| compound | space group | theory | effective density of valence states at 300 K [per cm³] | distance to the next valence band of its spin [eV] | distance to the valence top of the other spin [eV] |
|---|---|---|---|---|---|
| Li4YNp3Se8 | R-3m | r2SCAN meta-GGA | 1e+20 | 0.00 | 1.51 |